DFT results

Compound	Space group	System	Method	Remark	Ballistic conductance [G₀]	Conductance per unit cross-section in the ballistic limit [×10¹⁵ S/m²]	Ratio of ballistic conductance per cross-sectional area to that of the bulk	Ratio of electrical conductivity to that of the bulk for a common constant relaxation time
AuAl2	Fm-3m	free-standing 0.48 nm diameter [100] nanowire, 6 atoms per repeat, as Al4Au2, 300 K, current along the wire	PBEsol + non-self-consistent spin-orbit coupling on rescaled r2SCAN geometries	not checked against measurements; gapped, so only thermal carriers conduct and the value is very unsure	0.441	0.190	0.287	0.0913